According to rVV10, a chromium dopant on a tin site in 4H-stannic sulfide (1 in 8) (remark: doubtful: the cell isn't fully relaxed) has a cell spin magnetic moment of 2.069 μ_B and a largest local spin magnetic moment μ<sub>spin</sub> of 2.349 μ_B.
At the r²SCAN+rVV10 level, Ga substituting for Ge (site 3 of 3) in K2Cu3Ge5O14 in P-1 (1 in 5) shows a cell spin magnetic moment of 2 μ_B and a largest local spin magnetic moment μ<sub>spin</sub> of 0.627 μ_B.
According to DFT-HSE06, a neutral vacancy on the cobalt sublattice in tetragonal CoRh<sub>2</sub>Fe in I-4m2, no. 119 (32-atom cell) (remark: doubtful) has a cell spin magnetic moment of 54.23 μ_B.
According to DFT (LDA), a niobium dopant on a germanium site (4-fold site) in tetragonal Ge<sub>3</sub>N<sub>4</sub> (trigermanium tetranitride) in I4<sub>1</sub>/amd, no. 141 (1 in 12) (remark: doubtful) has a cell spin magnetic moment of 0.000 μ_B and a largest local spin magnetic moment μ<sub>spin</sub> of 0.000 μ_B.
At the DFT-HSE06 level, Cl substituting for N in AlN in Fm-3m (12.5% Cl) (remark: doubtful) shows a cell spin magnetic moment of 0.074 μ_B.
At the DFT-r2SCAN level, a neutral vacancy on the oxygen sublattice (site 1 of 2) in rhombohedral MoSr<sub>3</sub>O<sub>6</sub> in R-3, no. 148 (40-atom cell) shows a cell spin magnetic moment of 2 μ_B.
According to DFT-r2SCAN, a silver dopant on a copper site in hexagonal CuNi<sub>4</sub>La in P-6m2, no. 187 (1 in 6) (remark: doubtful: two programs disagree under PBEsol) has a cell spin magnetic moment of 6.39 μ_B.
According to HISS, a chromium dopant on an iron site in edgarite (FeNb<sub>3</sub>S<sub>6</sub>) in P6<sub>3</sub>22, no. 182 (1 in 4) has a cell spin magnetic moment of 6.176 μ_B and a largest local spin magnetic moment μ<sub>spin</sub> of 3.093 μ_B.
According to r²SCAN+D3(BJ)-ATM, Be substituting for Se in beta-InSe in P63/mmc (1 in 16) (remark: doubtful) has a cell spin magnetic moment of 0.188 μ_B and a largest local spin magnetic moment μ<sub>spin</sub> of 0.048 μ_B.
According to AM05, an iridium dopant on a tungsten site in tetragonal tungstia in P4/ncc, no. 130 (1 in 8) (remark: doubtful: the moment doesn't fit the electron count, so bands are partly filled on this k-mesh) has a cell spin magnetic moment of 1.222 μ_B and a largest local spin magnetic moment μ<sub>spin</sub> of 0.491 μ_B.
According to DFT (LDA), a zinc dopant on an aluminum site (site 1 of 2) in orthorhombic Al<sub>2</sub>InScN<sub>4</sub> in Pmm2, no. 25 (1 in 8) (remark: doubtful) has a cell spin magnetic moment of 0.481 μ_B and a largest local spin magnetic moment μ<sub>spin</sub> of 0.067 μ_B.
At the DFT (LDA) level, neutral lead on the tellurium site in orthorhombic Pb<sub>2</sub>SeTe in Pmmn, no. 59 (32-atom cell) (remark: doubtful) shows a cell spin magnetic moment of 0.240 μ_B and a largest local spin magnetic moment μ<sub>spin</sub> of 0.030 μ_B.
According to DFT-PBEsol, N substituting for O (site 1 of 3) in ZnSiO3 in R3m (16.7% N) has a cell spin magnetic moment of 0.995 μ_B and a largest local spin magnetic moment μ<sub>spin</sub> of 0.466 μ_B.
At the r²SCAN+rVV10 level, a neutral vacancy on the germanium sublattice in rhombohedral CoSrGe<sub>2</sub> in R-3m, no. 166 (32-atom cell) (remark: doubtful) shows a cell spin magnetic moment of 7.627 μ_B.
At the r²SCAN+rVV10 level, a neutral In-on-P antisite (next to 4 In) in In5GaP2As4 in P3m1 (36-atom cell) (remark: doubtful: the moment doesn't fit the electron count, so bands are partly filled on this k-mesh) shows a cell spin magnetic moment of 1.556 μ_B and a largest local spin magnetic moment μ<sub>spin</sub> of 0.221 μ_B.
At the DFT-PBEsol level, a mercury dopant on an indium site in hexagonal InNi<sub>2</sub>CoSb in P-6m2, no. 187 (1 in 6) (remark: doubtful) shows a cell spin magnetic moment of 1.293 μ_B.
According to DFT (LDA), Si substituting for P in CsNaCuP in P21/m (1 in 8) (remark: doubtful: the moment doesn't fit the electron count, so bands are partly filled on this k-mesh) has a cell spin magnetic moment of 0.749 μ_B and a largest local spin magnetic moment μ<sub>spin</sub> of 0.361 μ_B.
According to WC, a titanium dopant on a vanadium site in monoclinic Ca<sub>3</sub>V<sub>2</sub>O<sub>8</sub> (tricalcium divanadate) in C2/m, no. 12 (1 in 8) has a cell spin magnetic moment of 1 μ_B and a largest local spin magnetic moment μ<sub>spin</sub> of 0.671 μ_B.
According to DFT-HSE06, a neutral vacancy on the nitrogen sublattice (site 1 of 3) in rhombohedral CrHf<sub>4</sub>N<sub>5</sub> in R-3m, no. 166 (40-atom cell) has a cell spin magnetic moment of 9.356 μ_B and a largest local spin magnetic moment μ<sub>spin</sub> of 2.408 μ_B.
According to DFT (LDA), Te substituting for S (next to 1 Ag, 2 Cr and 1 Ti) in AgCrTiS4 in I212121 (1 in 16) has a cell spin magnetic moment of 12 μ_B and a largest local spin magnetic moment μ<sub>spin</sub> of 3.058 μ_B.
According to DFT-PBEsol, a neutral interstitial fluorine atom in hexagonal AlFeGd<sub>3</sub>S<sub>7</sub> in P6<sub>3</sub>, no. 173 (24-atom cell) has a cell spin magnetic moment of 43 μ_B and a largest local spin magnetic moment μ<sub>spin</sub> of 6.902 μ_B.
According to r²SCAN+rVV10, a chlorine dopant on a selenium site (site 1 of 3) in trigonal HgCdSeTe in P3m1, no. 156 (1 in 9) (remark: doubtful: the moment doesn't fit the electron count, so bands are partly filled on this k-mesh) has a cell spin magnetic moment of 0.556 μ_B and a largest local spin magnetic moment μ<sub>spin</sub> of 0.046 μ_B.
According to TM, a tellurium dopant on a selenium site in triclinic Na<sub>2</sub>H<sub>4</sub>NiSe<sub>2</sub>O<sub>10</sub> in P-1, no. 2 (1 in 4) has a cell spin magnetic moment of 4 μ_B and a largest local spin magnetic moment μ<sub>spin</sub> of 1.675 μ_B.
According to DFT (LDA), a neutral vacancy on the molybdenum sublattice (next to 5 S and 1 Te) in a sheet of Mo<sub>4</sub>S<sub>5</sub>Se<sub>2</sub>Te (36-atom cell) (remark: doubtful) has a cell spin magnetic moment of 0.000 μ_B.
According to DFT-PBEsol, an arsenic dopant on a sulfur site (site 1 of 5) in monoclinic Zn<sub>6</sub>HgS<sub>5</sub>Se<sub>2</sub> in Cm, no. 8 (1 in 15) (remark: doubtful: it relaxed to a cell whose proportions differ from the given one's by over 8%) has a cell spin magnetic moment of 0.237 μ_B and a largest local spin magnetic moment μ<sub>spin</sub> of 0.057 μ_B.
According to DD-r²SCANH, Ga substituting for Zn in BeZnS2 in I-42d (1 in 8) (remark: doubtful) has a cell spin magnetic moment of 0.500 μ_B and a largest local spin magnetic moment μ<sub>spin</sub> of 0.165 μ_B.
At the DFT-r2SCAN level, a titanium dopant on a vanadium site in palmierite-type strontium orthovanadate (1 in 4) shows a cell spin magnetic moment of 1 μ_B and a largest local spin magnetic moment μ<sub>spin</sub> of 0.239 μ_B.
According to DFT (LDA), a neutral Sb-on-Al antisite (next to 3 As and 1 Sb) in Ga5Al2As4Sb3 in P1 (42-atom cell) (remark: doubtful) has a cell spin magnetic moment of 0.294 μ_B and a largest local spin magnetic moment μ<sub>spin</sub> of 0.076 μ_B.
According to DFT-r2SCAN, a neutral vacancy on the rubidium sublattice in rhombohedral AgRbF<sub>2</sub> in R-3m, no. 166 (28-atom cell) has a cell spin magnetic moment of 1 μ_B and a largest local spin magnetic moment μ<sub>spin</sub> of 0.100 μ_B.
According to r²SCAN+rVV10, a manganese dopant on a tin site in orthorhombic Sn<sub>2</sub>Sr<sub>3</sub>O<sub>7</sub> in Cmcm, no. 63 (1 in 8) has a cell spin magnetic moment of 3 μ_B and a largest local spin magnetic moment μ<sub>spin</sub> of 2.649 μ_B.
According to DFT (LDA), In substituting for Si in MgSiO3 post-perovskite in Cmcm (1 in 12) (remark: doubtful: the moment doesn't fit the electron count, so bands are partly filled on this k-mesh) has a cell spin magnetic moment of 0.525 μ_B and a largest local spin magnetic moment μ<sub>spin</sub> of 0.029 μ_B.
According to PBEsol+U, a neutral Mn vacancy in Ca2MnO4 in Cmce (28-atom cell) (remark: not the ground state; doubtful: the moment doesn't fit the electron count, so bands are partly filled on this k-mesh) has a cell spin magnetic moment of 9.55 μ_B and a largest local spin magnetic moment μ<sub>spin</sub> of 2.793 μ_B.